DFT results

Crystal; Space group; Case; Functional; Remark; Result
aluminum diboride (AlB₂); P6/mmm; gold incorporated on the aluminum sublattice (Au_Al), 6.25% Au doping; DFT-PBEsol; -; density of states within about 0.4 eV of the Fermi level 0.141 states/eV per atom
Au₃Ni₈Sc; R3m; neutral antisite scandium on the gold sublattice (Sc_Au) (next to 3 Au, 12 Ni and 1 Sc), 36-site supercell; DFT-HSE06; doubtful: the average over energy may be far from the value at the Fermi level itself, and can even change the other way; density of states within about 0.4 eV of the Fermi level 0.586 states/eV per atom
AlCoFe₇Nb₃; P3m1; neutral antisite cobalt on the iron sublattice (Co_Fe) (next to 6 Fe), 36-site supercell; DFT-PBEsol; not the ground state; "density of states within about 0.4 eV of the Fermi level 1.171 states/eV per atom; spin polarisation near the Fermi level 0.52 %; net spin moment of the cell 18.54 μB; largest spin moment on one atom 1.273 μB"
La₅Ca₃; P4/mmm; -; MS-PBEl; -; density of states within about 0.4 eV of the Fermi level 1.405 states/eV per atom
Sc₄CS₃; I4/mmm; selenium incorporated on the sulfur sublattice (Se_S) (site 2 of 2), 1-in-12 replacement; DFT-PBEsol; -; density of states within about 0.4 eV of the Fermi level 0.340 states/eV per atom
iron digermanide (FeGe₂); I4/mcm; hafnium incorporated on the iron sublattice (Hf_Fe), 1-in-8 replacement; DFT (LDA); -; "density of states within about 0.4 eV of the Fermi level 0.597 states/eV per atom; spin polarisation near the Fermi level -30.69 %; largest spin moment on one atom 1.718 μB"
Sc3PdGa2; P4/mmm; -; OFR2; -; density of states within about 0.4 eV of the Fermi level 0.545 states/eV per atom
NiAs-type aluminum phosphide; P6₃/mmc; iridium incorporated on the aluminum sublattice (Ir_Al), 2.78% Ir doping; DFT (LDA); doubtful; density of states within about 0.4 eV of the Fermi level 0.206 states/eV per atom
Sr2CaAl9; R-3m; Ba substituting for Sr, 1 in 8; rev-vdW-DF2; -; density of states within about 0.4 eV of the Fermi level 0.399 states/eV per atom
Sc3ZrO; Pm-3m; neutral O vacancy, 35-atom cell; DFT-r2SCAN; -; density of states within about 0.4 eV of the Fermi level 1.192 states/eV per atom
SnRuMnTi; F-43m; cobalt incorporated on the manganese sublattice (Co_Mn), 1-in-8 replacement; DFT-PBEsol; -; "density of states within about 0.4 eV of the Fermi level 0.713 states/eV per atom; spin polarisation near the Fermi level -61.44 %; net spin moment of the cell 5.346 μB; largest spin moment on one atom 1.633 μB"
GaV₂C; P6₃/mmc; nickel incorporated on the gallium sublattice (Ni_Ga), 1-in-8 replacement; r2SCAN+rVV10; -; density of states within about 0.4 eV of the Fermi level 0.572 states/eV per atom
NiCu₃Au₅; Fmm2; -; DFT-PBEsol; -; "density of states within about 0.4 eV of the Fermi level 0.452 states/eV per atom; energy of mixing from Au5Cu4 and Au5Ni4 in the I4/mmm structure -4.965 meV/atom"
VMo₂O₆; P4₂/mnm; -; AM05; -; "density of states within about 0.4 eV of the Fermi level 0.519 states/eV per atom; spin polarisation near the Fermi level 32.21 %; largest spin moment on one atom 0.963 μB"
Fe7Pt3Ni2; P2/m; neutral Fe vacancy (site 2 of 5), 24-atom cell; DFT-PBEsol; -; "density of states within about 0.4 eV of the Fermi level 0.977 states/eV per atom; spin polarisation near the Fermi level -33.76 %; net spin moment of the cell 39.93 μB; largest spin moment on one atom 2.870 μB"
ordered W₀.₅Mo₄.₅Ge₃; C2; niobium incorporated on the molybdenum sublattice (Nb_Mo) (6-fold site), 1-in-18 replacement; DFT-HSE06; -; density of states within about 0.4 eV of the Fermi level 0.463 states/eV per atom
Ag₃Br₅; C2/m; -; DFT-HSE06; -; density of states within about 0.4 eV of the Fermi level 0.277 states/eV per atom
Mg7In; C2/m; -; TASK; -; density of states within about 0.4 eV of the Fermi level 0.343 states/eV per atom
Ni₂Li₃NaK₂O₄; C222; -; DFT-r2SCAN; doubtful: the average over energy may be far from the value at the Fermi level itself, and can even change the other way; density of states within about 0.4 eV of the Fermi level 0.442 states/eV per atom
Ni₂YLaGe₄; C2; antimony incorporated on the germanium sublattice (Sb_Ge) (site 1 of 4), 1-in-16 replacement; HSE12s; -; density of states within about 0.4 eV of the Fermi level 0.332 states/eV per atom
Hf3FeCo2; P-3m1; -; DFT-r2SCAN; -; "density of states within about 0.4 eV of the Fermi level 0.442 states/eV per atom; spin polarisation near the Fermi level 50.90 %; largest spin moment on one atom 1.342 μB"
zirconium monosulfide (ZrS); P4/nmm; phosphorus incorporated on the sulfur sublattice (P_S), 1-in-16 replacement; DFT-HSE06; -; density of states within about 0.4 eV of the Fermi level 0.466 states/eV per atom
Ni₈Y₃Ca; Cm; zinc incorporated on the nickel sublattice (Zn_Ni) (site 3 of 4), 1-in-24 replacement; vdW-DF3-opt2; -; density of states within about 0.4 eV of the Fermi level 0.719 states/eV per atom
CuAl2-type Ta2Ni; I4/mcm; -; MN15-L; -; density of states within about 0.4 eV of the Fermi level 0.879 states/eV per atom